compound, system, method, remark, segregation energy from substitutional solution in bulk rhodium (negative when the solute is bound) [eV]
Ru at the Σ5 (210)[001] symmetric tilt grain boundary in fcc Rh, "substituting on the most compressed Rh site, one solute atom per 0.81 nm²", r2SCAN, this method missed its lab check, -0.02